{"formula": "amorphous InGaZnO4 with a low mass density of 5.24 g cm⁻³", "case": "O atom (bonded to 2 In, 1 Ga and 1 Zn; 3.18 Å from the defect) at an O vacancy (charge 0; the missing O was bonded to 2 In and 2 Zn; nearest metals In at 1.7 Å, Zn at 1.9 Å, In at 2.1 Å, Zn at 2.1 Å and Ga at 3.4 Å)", "xc": "HSE06 on r2SCAN geometries", "remark": "such values missed their lab check; a learned potential made the glass", "quadrupole coupling C_Q of ¹⁷O [MHz]": -2.94}
{"formula": "amorphous-phase Ga2O3", "case": "O atom (neighbours Ga at 1.86 Å (which has 5 O), Ga at 1.89 Å (3 O), Ga at 1.93 Å (5 O); 3.71 Å from the defect) at an O vacancy holding two H (charge +1; as one H on metal and a hydroxyl; the missing O was bonded to 3 Ga; nearest metals Ga at 2.0 Å, Ga at 2.2 Å, Ga at 2.6 Å, Ga at 2.7 Å and Ga at 2.9 Å)", "xc": "r2SCAN", "remark": "a learned potential made the glass; this form is never the stable one in HSE06", "net s spin on the atom (in its PAW sphere) [electrons]": 0.008, "net p spin on the atom (in its PAW sphere) [electrons]": 0.049}
{"formula": "Hf(MeCp)2Me(OMe) adsorbed on W(110), with half a layer of O in threefold hollows (2×1)", "case": "associative (non-dissociative) adsorption at 0.59 nm⁻²", "xc": "r2SCAN+rVV10", "remark": "at best metastable, as a reacted form is lower in r2SCAN+rVV10", "deformation energy of the surface [eV]": 0.15, "deformation energy of the adsorbate [eV]": 1.42, "interaction energy of the deformed adsorbate and surface [eV]": -3.18, "nonlocal dispersion term of the adsorption energy [eV]": -0.94}
{"formula": "gas-phase reaction ZnH(NHtBu) → ZnH(NH2) + Me2C=CH2", "xc": "PBE0-D3(BJ)", "remark": "not checked against measurements", "reaction enthalpy at 298 K [kJ/mol]": 66.8, "reaction entropy at 298 K and 1 bar [J/(mol K)]": 172}
{"formula": "reaction HCOOH* → HCO* + OH* on Ru(10-15) precovered with 0.6 cymene per nm²", "case": "1.69 nm² cell, cymene: p-cymene", "xc": "rev-vdW-DF2", "remark": "not checked against measurements; an adsorbed state may be short-lived; the search may have missed a lower arrangement of the layer", "reaction energy (each species adsorbed separately) [eV]": -0.96}
{"formula": "α-cristobalite SiO2(101) with 4.9 single silanols per nm²", "case": "reaction O-HfCl3* + H2O2 → O-HfCl2(OOH)* + HCl (co-reactant's ligand exchange; following O-H* + HfCl4 → O-HfCl3* + HCl; the grafted Hf is bonded to one O and one OH of the surface), 1.63 nm² cell", "xc": "transition-state theory on rev-vdW-DF2//r2SCAN+rVV10", "remark": "r2SCAN+rVV10 missed its lab check on barriers; the products lie above the transition state", "log10 of the rate constant of crossing the barrier in s⁻¹ (from the adsorbed state, 300 °C)": 5.6, "log10 of the rate constant of crossing the barrier in s⁻¹ (from the adsorbed state, 400 °C)": 6.5}
{"formula": "amorphous Ga-Zn-O (Ga:Zn = 1:2)", "xc": "DD-RSH-CAM (Thomas-Fermi range)", "remark": "a learned potential made the glass; this method's gaps are too wide, to judge by measurements; larger cells give narrower gaps", "computed gap with tail states [eV]": 4.81}
{"formula": "non-crystalline In–Ga–Zn oxide with [In]:[Ga]:[Zn] = 3:1:2", "case": "O atom (bonded to 3 In; 3.10 Å from the defect) at an O vacancy (charge +2; the missing O was bonded to 2 In, 1 Ga and 1 Zn; nearest metals In at 2.1 Å, In at 2.3 Å, Ga at 2.4 Å, Zn at 2.9 Å and Ga at 3.3 Å)", "xc": "r2SCAN", "remark": "such values missed their lab check; a learned potential made the glass; includes a lasting rearrangement of the glass; the sign means little, as η is near 1", "quadrupole coupling C_Q of ¹⁷O [MHz]": 4.10, "field-gradient asymmetry η": 0.94}
{"formula": "gaseous AlCl2(OEt)⁺", "case": "doublet, cation of: dichloro(ethoxo)aluminium", "xc": "ωB97X-D3(BJ)", "Al-Cl distance (center to ligand) [Å]": 2.027, "Al-O distance [Å]": 1.831, "Cl-Al-Cl angle [degrees]": 140, "Cl-Al-O angle [degrees]": 110}
{"formula": "a-Al2O3 slab with 7.2 surface OH per nm²", "case": "reaction O-H* + Hf(MeCp)2Me(OMe) → O-Hf(MeCp)2(OMe)* + CH4 (Hf(MeCp)2Me(OMe) = methoxo(methyl)bis(methylcyclopentadienyl)hafnium), in-plane cell area 2.22 nm²", "xc": "optB88-vdW//r2SCAN+rVV10", "remark": "r2SCAN+rVV10 missed its lab check on barriers; one patch of a glass that a learned potential made; the slab has a lower form", "transition-state energy (relative to the separated reactants) [eV]": -0.88}
{"formula": "amorphous HfF4", "case": "reaction Hf(py)* + 4 F* → Hf vacancy + HfF4(py)(g) (py = pyridine) at a top Hf atom (originally bonded to 6 F), 1.39 nm² cell", "xc": "HSE06-D3(BJ)//r2SCAN+rVV10", "remark": "not checked against measurements; one site of one small amorphous model", "desorption energy of the etch product [eV]": 3.37}
{"formula": "interstitial F in a stack of amorphous Al2O3 between Ru(0001) electrodes", "case": "2.2 Å from the electrode's outer plane at interface 1, 10.5×10¹³ per cm²", "xc": "HSE06", "remark": "one site in one model; run without spin; not checked against measurements", "formation energy at the electrode's Fermi level (against F2 molecules) [eV]": -3.39}
{"formula": "an isolated pair of neutral Tc and Cd atoms", "case": "lowest electronic state found, relative to the separate atoms", "xc": "scalar-relativistic PBE0", "remark": "not checked against measurements", "interaction energy (0.8 Å apart) [eV]": 576.2, "interaction energy (0.9 Å apart) [eV]": 347.7, "interaction energy (1 Å apart) [eV]": 218.3, "interaction energy (1.1 Å apart) [eV]": 141.6, "interaction energy (1.2 Å apart) [eV]": 93.83, "interaction energy (1.3 Å apart) [eV]": 63.05}
{"formula": "SnS-type phase of monolayer SnS", "case": "at +4% strain along the zigzag axis with the other axis held, uniform polarization reversal at fixed lattice", "xc": "r2SCAN+rVV10", "remark": "not checked against measurements", "switching barrier [meV per 4-atom cell]": 82.75}
{"formula": "gaseous [GaBr3]2", "case": "name: gallium tribromide dimer", "xc": "binary-encounter-Bethe (BEB) theory on Hartree-Fock orbitals with an ωB97M-V threshold", "remark": "not checked against measurements", "total electron-impact ionization cross section at 100 eV [Å²]": 25.1, "total electron-impact ionization cross section at 200 eV [Å²]": 19.3, "total electron-impact ionization cross section at 500 eV [Å²]": 11.3, "total electron-impact ionization cross section at 1000 eV [Å²]": 6.94}
{"formula": "gas-phase reaction e + Ti(O)H2 → TiH2 + O⁺ + 2e", "xc": "CCSD(T)//ωB97X-D3(BJ)", "remark": "not checked against measurements; some of this molecule's thresholds have a large triples correction", "thermochemical threshold energy at 0 K [eV]": 20.80}
{"formula": "Cl adatom on Mo(110) precovered with 6.2 I atoms per nm²", "case": "slab cell with a surface area of 1.12 nm²", "xc": "rev-vdW-DF2", "remark": "this method missed its lab check on clean surfaces", "adsorption energy (negative if bound) [eV]": -3.91, "change in adsorption energy from the clean surface (positive if weaker) [eV]": 0.51}
{"formula": "Mg at the Σ5 (310)[001] symmetric tilt grain boundary in fcc Cu", "case": "substituting on the most compressed Cu site, one solute atom per 0.81 nm²", "xc": "r2SCAN", "remark": "this method missed its lab check", "segregation energy from a substitutional site in bulk Cu (negative if bound) [eV]": 0.05}
{"formula": "4H-SiC(0001) with bilayer-height steps and H termination away from the reaction site", "case": "reaction SiHCl(g) → SiHCl* (addition to dangling bonds; the Si atom bridges the two sites) at two neighbouring atoms of a step's edge (bare C and bare C), in-plane supercell area 2.62 nm²", "xc": "HSE06-D3(BJ)//r2SCAN+rVV10", "remark": "r2SCAN+rVV10 missed its lab check on barriers; a spin crossing wasn't calculated", "activation barrier (from the adsorbed state) [eV]": 0.04, "transition-state energy (relative to the separated reactants) [eV]": -3.58, "reverse barrier [eV]": 0.31}
{"formula": "the gas-phase reaction GaMe2Ph → GaMe2 + Ph", "xc": "a collision-limit estimate on CCSD(T)//PBE0-D3(BJ)", "remark": "not checked against measurements", "log10 of an upper bound on the high-pressure rate constant in s⁻¹ (200 °C)": -21.8, "log10 of an upper bound on the high-pressure rate constant in s⁻¹ (300 °C)": -14.6, "log10 of an upper bound on the high-pressure rate constant in s⁻¹ (400 °C)": -9.6}
{"formula": "the gas-phase dissociative electron attachment e⁻ + SiF2(OiPr) → SiF(OiPr)⁻ + F", "xc": "CCSD(T)//ωB97X-D3(BJ)", "remark": "not checked against measurements", "thermochemical threshold energy at 0 K [eV]": 4.51}
{"formula": "gas-phase dissociative electron attachment e⁻ + Ga(OiPr) → Ga⁻ + OiPr", "xc": "CCSD(T)//ωB97X-D3(BJ)", "remark": "not checked against measurements; an atom's spin-orbit lowering may be too small", "thermochemical threshold energy at 0 K [eV]": 3.98}
{"formula": "dissociation of adsorbed CCHCHCCHC(C)O into adsorbed CCHCHCCHCC and O on Rh(211)", "xc": "harmonic transition-state theory on rev-vdW-DF2", "remark": "this method missed its lab check on barriers", "log10 of the forward rate constant in s⁻¹ (200 °C)": 5.2, "log10 of the forward rate constant in s⁻¹ (300 °C)": 6.7, "log10 of the forward rate constant in s⁻¹ (400 °C)": 7.7, "log10 of the backward rate constant in s⁻¹ (300 °C, per site at unit coverages)": 3.3}
{"formula": "fluorinated m-HfO2(-111), F areal density 18.3 × 10¹⁴ cm⁻²", "case": "reaction Hf* + 4 F* + 4 CH3OH(g) → Hf vacancy + Hf(OCH3)4(g) + 4 HF(g) at a top Hf atom (originally bonded to already come out onto the surface, 6.3 Å from its site, and has 6 F), surface: rebuilt, cell area: 1.31 nm²", "xc": "HSE06-D3(BJ)//r2SCAN+rVV10", "remark": "r2SCAN+rVV10 missed its lab check on which materials etch; the surface has many rebuilt forms, and lower ones may exist; the surface is metastable, as it has a lower form", "overall reaction energy per atom removed [eV]": 4.34}
{"formula": "SrO/BaO superlattice (rock salt, (111) orientation)", "case": "2/1 cation-plane stacking, zero stress, P-3m1 symmetry", "xc": "DD-PBE0 on r2SCAN+rVV10 geometries", "remark": "not checked against measurements", "computed band gap [eV]": 4.86}
{"formula": "Pca2₁ ZrO2 with 6.25% Y on cation sites, compensated by vacancies on 1.56% of O sites", "case": "(001) film, +2% biaxial strain, Zr30Y2O63 SQS cell, single domain, axis 1 = long axis, axis 3 ∥ P (fluorite reference)", "xc": "r2SCAN", "remark": "not checked against measurements", "piezoelectric constant e33 [C/m²]": -1.97, "piezoelectric constant e31 [C/m²]": -3.11, "piezoelectric constant e32 [C/m²]": -2.13, "piezoelectric constant e15 [C/m²]": -0.57, "piezoelectric constant e24 [C/m²]": 0.50}
{"formula": "Si at the coincidence interface of Ru(0001) with Ti-terminated TiN(111)", "case": "one solute atom per 1.01 nm², matched at 16:13 surface cells, rotated by 13.9°, TiN strained by 0.3% and 0.3%", "xc": "r2SCAN", "remark": "this method missed its lab check; an idealized interface, with no sites tried inside the TiN; the conductor would break within itself first", "Rice-Wang change in the work of separation per solute atom (negative if embrittling) (solute on the Ru fracture surface) [eV]": -0.55, "change in the work of separation per area (solute on the Ru fracture surface) [J/m²]": -0.09}
{"formula": "InSb", "case": "In-site Fe, each chemical potential set to the energy per atom of the pure element", "xc": "rev-vdW-DF2 with HSE06 band edges", "remark": "an unsure finite-size correction; not checked against measurements", "formation energy with Fermi level in mid gap [eV]": 1.63, "most stable charge with Fermi level in mid gap [e]": 0.00}
{"formula": "gas-phase reaction Ti(NH2)(OMe)3 → Ti(OMe)3 + NH2", "xc": "a collision-limit estimate on PBE0-D3(BJ)", "remark": "not checked against measurements", "log10 of an upper bound on the high-pressure rate constant in s⁻¹ (200 °C)": -16.1, "log10 of an upper bound on the high-pressure rate constant in s⁻¹ (300 °C)": -9.9, "log10 of an upper bound on the high-pressure rate constant in s⁻¹ (400 °C)": -5.5}
{"formula": "Al3Sc", "sg": "Pm-3m", "case": "L12 structure, in tension along [100], other stresses relaxed", "xc": "r2SCAN", "remark": "past the first instability in r2SCAN", "shortest Al-Al distance (among the unstrained crystal's neighbours, at the highest stress) [Å]": 2.79, "longest Al-Al distance (among the unstrained crystal's neighbours, at the highest stress) [Å]": 3.31, "shortest Al-Sc distance (among the unstrained crystal's neighbours, at the highest stress) [Å]": 2.79, "longest Al-Sc distance (among the unstrained crystal's neighbours, at the highest stress) [Å]": 3.31}
{"formula": "STHs (O-O peroxide defect, q = +2) in a-In-Zn-O (In/Zn = 1/1)", "xc": "DD-PBE0", "remark": "a learned potential made the glass; not checked against measurements, and a related check on crystals missed", "standard deviation over sites at the top of the valence band of the transition level (+2/0) [eV]": 0.25, "standard deviation over sites at the top of the valence band of the transition level above valence band (+2/0) [eV]": 0.23}
{"formula": "diamond cubic Si", "sg": "Fd-3m", "case": "interstitial C next to interstitial O, charge 0, Cs symmetry, local vibrational mode: the 5th highest of 5", "xc": "r2SCAN", "isotope shift of the harmonic wavenumber (¹⁸O in place of ¹⁶O at the defect's O) [cm-1]": -4.9}